Computed values

[DFT-r2SCAN] UIrSi2 (Immm): density of states N(E) averaged over approximately E_F ± 0.4 eV = 0.685 states/eV per atom, spin polarization near E_F = 46.87 %, largest local spin magnetic moment μ_spin = 2.231 μ_B
[DFT-r2SCAN] Re13Fe3 (Amm2), on the lattice of Mn13Fe3: density of states N(E) averaged over approximately E_F ± 0.4 eV = 0.702 states/eV per atom
[DFT (LDA)] TaWS2Te2 (P3m1): density of states N(E) averaged over approximately E_F ± 0.4 eV = 0.499 states/eV per atom
[DFT-HSE06] Ti4S2Te3Se3 (Pm), on the lattice of W4S2Te3Se3: density of states N(E) averaged over approximately E_F ± 0.4 eV = 0.394 states/eV per atom
[DFT (LDA)] TaMo15 (Pm-3m): density of states N(E) averaged over approximately E_F ± 0.4 eV = 0.625 states/eV per atom
[r²SCAN+SOC] ScTiPbN (P-3m1), P-3m1 order with 0% unlike pairs: density of states N(E) averaged over approximately E_F ± 0.4 eV = 0.475 states/eV per atom
[DFT-r2SCAN] Ir4CuNi3 (Fmm2): density of states N(E) averaged over approximately E_F ± 0.4 eV = 1.229 states/eV per atom
[MS0] NbP (niobium phosphide) (Pnma): density of states N(E) averaged over approximately E_F ± 0.4 eV = 0.469 states/eV per atom
[DFT-r2SCAN] Ag10AlCd (C2/m): density of states N(E) averaged over approximately E_F ± 0.4 eV = 0.267 states/eV per atom
[LDA+SOC] lacunar spinel Ti4GaS8: density of states N(E) averaged over approximately E_F ± 0.4 eV = 0.655 states/eV per atom
[rev-vdW-DF2+SOC] VSn3S2Se6 (P2/m): density of states N(E) averaged over approximately E_F ± 0.4 eV = 0.395 states/eV per atom, largest local spin magnetic moment μ_spin = 1.088 μ_B, largest absolute orbital contribution to an atom's magnetic moment = 0.036 μ_B
[DFT-HSE06] MgCoNi3O8 (R-3m), -3% biaxial strain in the (11-20) plane: density of states N(E) averaged over approximately E_F ± 0.4 eV = 0.385 states/eV per atom, ΔE vs. the undeformed cell = 14.49 meV/atom, mean biaxial stress (tension positive) = -8.018 GPa
[HSEsol] TiNb2Mo9 (Immm): density of states N(E) averaged over approximately E_F ± 0.4 eV = 0.426 states/eV per atom
[DFT-PBEsol] LaWO4 (C2/c), +2% biaxial strain in the (010) plane, other dimensions held: density of states N(E) averaged over approximately E_F ± 0.4 eV = 0.463 states/eV per atom, ΔE vs. the undeformed cell = 11.05 meV/atom, mean biaxial stress (tension positive) = 6.557 GPa
[DFT-HSE06] Mo2Ta2S3Te5 (P3m1): density of states N(E) averaged over approximately E_F ± 0.4 eV = 0.233 states/eV per atom, spin polarization near E_F = -7.99 %, largest local spin magnetic moment μ_spin = 0.430 μ_B
[HSEsol] HfTaNb2Ni4Si8 (I4mm), spins alternating (110) planes: density of states N(E) averaged over approximately E_F ± 0.4 eV = 0.334 states/eV per atom, largest local spin magnetic moment μ_spin = 0.093 μ_B
[AM05] Co2PdNi9 (P4/mmm): density of states N(E) averaged over approximately E_F ± 0.4 eV = 1.374 states/eV per atom, spin polarization near E_F = -68.77 %, largest local spin magnetic moment μ_spin = 1.756 μ_B
[DFT-HSE06] Sr2CaMgCu4Sb4 (C2/m): density of states N(E) averaged over approximately E_F ± 0.4 eV = 0.051 states/eV per atom
[DFT-r2SCAN] La2SbSe (Fd-3m), +2.4% biaxial strain in the (001) plane: density of states N(E) averaged over approximately E_F ± 0.4 eV = 0.474 states/eV per atom, ΔE vs. the undeformed cell = 16.80 meV/atom, mean biaxial stress (tension positive) = 3.343 GPa
[DFT (LDA)] Au2SnSb (Pmc21): density of states N(E) averaged over approximately E_F ± 0.4 eV = 0.414 states/eV per atom
[DFT-PBEsol] spinel CuRh2Se4, -2.25% biaxial strain in the (100) plane: density of states N(E) averaged over approximately E_F ± 0.4 eV = 0.430 states/eV per atom, ΔE vs. the undeformed cell = 6.374 meV/atom, mean biaxial stress (tension positive) = -2.558 GPa
[GFN1-xTB (tight binding)] ZrNb3Se8 (R-3m), +2.4% biaxial strain in the (0001) plane, other dimensions held (remark: doubtful: it relaxed to a cell whose proportions differ from the given one's by over 8%): density of states N(E) averaged over approximately E_F ± 0.4 eV = 1.165 states/eV per atom, ΔE vs. the undeformed cell = 6.537 meV/atom, mean biaxial stress (tension positive) = 1.789 GPa
[vdW-DF-cx] CuRuAl2 (P4/mmm): density of states N(E) averaged over approximately E_F ± 0.4 eV = 0.436 states/eV per atom
[revTPSS] Pd2B (I4/mcm), on the lattice of Co2B: density of states N(E) averaged over approximately E_F ± 0.4 eV = 0.317 states/eV per atom
[DFT-r2SCAN] UCo2Si2 (Fmmm): density of states N(E) averaged over approximately E_F ± 0.4 eV = 0.874 states/eV per atom, spin polarization near E_F = 46.04 %, largest local spin magnetic moment μ_spin = 2.019 μ_B
[DFT-r2SCAN] HfZrSn2As2 (Ima2): density of states N(E) averaged over approximately E_F ± 0.4 eV = 0.409 states/eV per atom, energy per atom referenced to the P4mm atomic arrangement = -1.009 meV/atom
[WC] Cu7S5SeTe (R3m): density of states N(E) averaged over approximately E_F ± 0.4 eV = 0.764 states/eV per atom
[r²SCAN+D3(BJ)-ATM] TiTa2WS8 (P2/m): density of states N(E) averaged over approximately E_F ± 0.4 eV = 0.454 states/eV per atom
[mTASK] Zr5CdPb3 (P63/mcm), -1% biaxial strain in the (0001) plane: density of states N(E) averaged over approximately E_F ± 0.4 eV = 0.652 states/eV per atom
[DFT-HSE06] MoPt2Cd (P4/mmm): density of states N(E) averaged over approximately E_F ± 0.4 eV = 0.431 states/eV per atom
[DFT-PBEsol] Ta2V2CrRh (Cm): density of states N(E) averaged over approximately E_F ± 0.4 eV = 0.769 states/eV per atom, energy per atom referenced to the Amm2 atomic arrangement = 12.27 meV/atom
[DFT-HSE06] La6GdSe8 (Fm-3m) (remark: doubtful): density of states N(E) averaged over approximately E_F ± 0.4 eV = 0.395 states/eV per atom